interstitial H near the interface of amorphous Al2O3 on ZnO(11-20), 5.5 Å into the ZnO from interface 1, bonded to 1 O at charge +1, bonded to 3 Zn at charge -1 / r2SCAN meta-GGA (remark: one site in one model; one charge is only metastable; the same calculation in HSE06 missed its lab check) / transition level above valence band of ZnO (+1/0): 3.01 eV / transition level above valence band of ZnO (+1/-1): 2.10 eV